When an O atom (in a molecule with no bond to the surface; bonded to C; one of 2 alike) of intact adsorbed CoCp(CO)2 on α-cristobalite SiO2(101) with 4.9 single silanols per nm² (coverage 0.61 per nm²) is calculated with r²SCAN+rVV10, the bond distance R(O–C) is 1.15 angstrom and the height along the surface normal, measured from the adsorbate-free slab's topmost heavy atom is 2.9 angstrom.
When an O atom (in C2H4O; bonded to C, and to Si of the surface) of reacted MeCHO (inserted into a surface Si-Si bond) on (2×1)-reconstructed Si(100) surface with one Si–OH and one Si–H per dimer, all Si–OH on the same side of the row (at a coverage of 0.85/nm²) is calculated with r²SCAN+rVV10 (remark: other products may be lower), the bond distance R(O–C) is 1.43 angstrom, the adsorbate–surface O–Si bond length is 1.64 angstrom and the height along the surface normal, measured from the adsorbate-free slab's topmost heavy atom is -0.4 angstrom.